| Formula | Space group | Theory | Remark | Alloy formation energy referenced to the Ia-3 phases of silicon and carbon [meV atom⁻¹] |
|---|---|---|---|---|
| monoclinic SiC3 | Cc | r²SCAN | doubtful | 57.40 |
| SiC | Iba2 | MEAM (force field) | - | -115.6 |